Simulation summary

r2SCAN+rVV10 with HSE06 band edges gives the B_i defect in AlSb (F-43m, No. 216) (at the chemical-potential limit giving the lowest formation energy, Δμ(B) = 0 eV (elemental reference)) (remark: a lower state may be missing; the defect may not keep this charge in a larger cell; not checked against measurements) a defect formation energy of the +3 charge state for EF at the valence band edge of 4.16 eV. optB88-vdW//r2SCAN+rVV10 gives the reaction Hf(NMe2)4 → Hf(NMe2)3* + NMe2* (Hf(NMe2)4 = tetrakis(dimethylamido)hafnium) at a full inhibitor layer of butyl(dimethylamino)dimethylsilane (bound by SiMe2(nBu)(NMe2) → SiC8H20N* + ½ H2; 2.0 per nm²) on bare tungsten(110) (cell footprint 1.48 nm²) (remark: not checked against measurements; a product has no bond to the surface, and might desorb) a ΔE, separated reactants → adsorbed products of 0.61 eV. ωB97M-V/SMD//B3LYP-D4 gives the second transition state for Si-N bond cleavage in the silicon nitride cluster model Si(OH)3-N(SiH3)2 by H2SO4 in water (3 further explicit waters, etchant at 1 mol/L, its parts already together, associative path; at this point: Si-N breaks) a WBI(Si–N_leaving) of 0.18, an IAO charge on the central Si atom of 1.89 e and an intrinsic atomic orbital (IAO) charge of the departing nitrogen of -1.14 e. transition-state theory on r2SCAN+rVV10 gives the reaction RuO4 → RuO4* (with its Ru=O added across a bond of the surface's Si, which opens) on a-SiO2 with 4.1 F/nm² (cell footprint 1.45 nm², gas pressure set to 10 Pa) (remark: this method missed its lab check on sticking probabilities; a higher saddle may lie on the way; an unconfirmed saddle; one patch of a glass that a learned potential made; the product can fall back, so it assumes a further step that takes 1 s; the product is barely a minimum; the slab has a lower form; with estimated vibrations) a log10 of the net rate per site in s⁻¹ at 150 °C, ignoring competing reactions of -19.6, a log10 of the net rate per site in s⁻¹ at 250 °C, ignoring competing reactions of -18.2, a log10 of the net rate per site in s⁻¹ at 350 °C, ignoring competing reactions of -17.3 and a log10 of the net rate per site in s⁻¹ at 450 °C, ignoring competing reactions of -16.6. r2SCAN on r2SCAN+rVV10 geometries predicts that intact adsorbed C2H4 on amorphous InGaZnO4 with 6.9 OH per nm² (coverage 0.86 per nm²) (remark: one small patch, and a learned potential made the glass; the surface is metastable, as it has a lower form; a bond of the surface opens) has an adsorbate-induced VL shift vs. the surface before adsorption of -0.21 eV. transition-state theory on optB88-vdW//r2SCAN+rVV10 (no better than guessing on published processes) predicts that the initial uptake of bis(tert-butylimido)bis(dimethylamido)molybdenum after the inhibitor aniline (100 Pa; a full layer wherever it stays) on Mo(110) (clean) vs. a-SiO2 (4.1 OH nm⁻²) (partial pressure of the precursor: 10 Pa) (remark: r2SCAN+rVV10 missed its lab check on sticking probabilities; first steps on ideal surfaces, not a film's selectivity; one patch of a glass that a learned potential made; the slab has a lower form; this approach missed its lab check on selectivity; uptake on Mo(110) is rough; uptake on SiO2 may be too high) has a lg of the substrate-to-substrate uptake rate ratio, Mo(110) divided by SiO2, T = 150 °C of -17.0, a lg of the substrate-to-substrate uptake rate ratio, Mo(110) divided by SiO2, T = 250 °C of -15.7 and a lg of the substrate-to-substrate uptake rate ratio, Mo(110) divided by SiO2, T = 350 °C of -14.8. rev-vdW-DF2 predicts that the surface reaction cyclo[C(CHCH)CHCHCHCHCH](ads) → cyclo[C(CHC)CHCHCHCHCH](ads) + H(ads) on Ru(10-15) has a dTS(C-H), breaking bond of 1.50 Å, a ν_imag of the transition state (magnitude, slab frozen) of 709 cm-1, a net Bader charge of the adsorbate at the transition state of -0.95 e and a ZPE difference between transition state and initial state of -0.15 eV. LAK on r2SCAN geometries predicts that an O atom (bonded to 3 In at 2.01 to 2.15 Å) in amorphous phase of In-Ga-Zn-O with 2:1:2 cation stoichiometry (defect-free, melt-quenched sample 4) (remark: such values missed their lab check; a learned potential made the glass) has a ¹⁷O quadrupole coupling constant (C_Q) of 4.22 MHz. transition-state theory on rev-vdW-DF2//r2SCAN+rVV10 gives the etch step CF3I(g) → CF3 (on 1 O) + I (on 2 Hf) (CF3I breaking its C-I bond) on bare monoclinic HfO2(001) (1.06 nm² cell) (remark: not checked against measurements; the surface is metastable, as it has a lower form) a lg(r/s⁻¹) per free surface site at 25 °C, starting from the gas at a pressure of 1 Torr of -16.6, a lg(r/s⁻¹) per free surface site at 250 °C, starting from the gas at a pressure of 1 Torr of -9.1, a lg(r/s⁻¹) per free surface site at 600 °C, starting from the gas at a pressure of 1 Torr of -4.9, a log10 of the rate constant (s⁻¹) from the adsorbed state at 25 °C of -14.0, a log10 of the rate constant (s⁻¹) from the adsorbed state at 250 °C of -2.7 and a log10 of the rate constant (s⁻¹) from the adsorbed state at 600 °C of 3.3. rev-vdW-DF2//r2SCAN+rVV10 gives the reaction O-H* + Hf(NO3)4 → O-Hf(NO3)3* + HNO3 on amorphous TiO2 with 4.1 OH per nm² (1.46 nm² cell) (remark: not checked against measurements; one patch of a glass that a learned potential made) a ΔE, separated reactants → adsorbed products of -0.81 eV, an energy of the separated products relative to the separated reactants of -0.09 eV and a by-product desorption energy of 0.72 eV. rev-vdW-DF2 predicts that CrB-type VB (Cmcm) has an ω_max (no LO–TO splitting) of 806 cm-1, a ZPE of 0.087 eV/atom and a S_vib at 298 K per mole of formula units of 23.7 J/(mol K). B2GP-PLYP-D3(BJ)//ωB97X-D3(BJ) gives the gas-phase dissociative electron attachment e⁻ + Mo(allyl)(CO)2 → Mo(allyl)(CO)⁻ + CO (remark: not checked against measurements; a ground state's spin is unsure; spin-contaminated) a reaction threshold energy from thermochemistry at 0 K of 1.02 eV. HSE06 on r2SCAN geometries gives an O atom (bonded to 2 In and 2 Zn; 3.42 Å from the defect) at an O vacancy holding one H (charge -1; as H on metal; the missing O was bonded to 1 In and 3 Zn; nearest metals Zn at 1.5 Å, Zn at 2.0 Å, Zn at 2.1 Å, In at 2.1 Å and In at 3.5 Å) in amorphous In-Zn mixed oxide with a molar In-to-Zn ratio of 1:3 (remark: such values missed their lab check; a learned potential made the glass; it may ionize in a larger cell; metals trap two of the electrons, and in HSE06 such forms are almost never as stable as charge +1) a ¹⁷O quadrupole coupling constant (C_Q) of -1.58 MHz. r2SCAN+rVV10 gives a 5-atom Pt cluster on CH3-terminated Si(111), with one CH3 per top-layer Si atom (lowest-energy flat-lying configuration) (remark: the flat form may be barely stable, or a saddle) a shortest Pt-Pt bond length in the cluster of 2.43 Å, a min. distance to a surface hydrogen atom of 2.57 Å, a sum of the Bader charges of the cluster atoms of -0.19 e, a total Hirshfeld spin moment of the cluster of 2.4 μ_B and an adhesion energy relative to the free cluster frozen in its supported geometry (positive = bound) of 1.00 eV. DFT (r2SCAN) predicts that N on O's site in amorphous In-Zn oxide (In:Zn = 1:2) (charge -1, as a nitride ion, with N bonded to Zn at 1.93 Å, Zn at 1.96 Å, In at 2.06 Å, In at 2.10 Å) (remark: a learned potential made the glass; in a larger cell the conduction band may take its electrons) has a maximum harmonic wavenumber ν̃_max of the defect atoms, host held fixed of 698 cm-1 and a Bader charge q_Bader of that N of -1.52 e. HSE06 on r2SCAN geometries predicts that an O atom (bonded to 2 In, 1 Ga and 1 Zn at 1.94 to 2.23 Å) in amorphous In-Ga-Zn oxide (In:Ga:Zn = 1:1:2) (defect-free, quenched sample 2) (remark: such values missed their lab check; a learned potential made the glass) has a ¹⁷O quadrupole coupling constant (C_Q) of 3.32 MHz.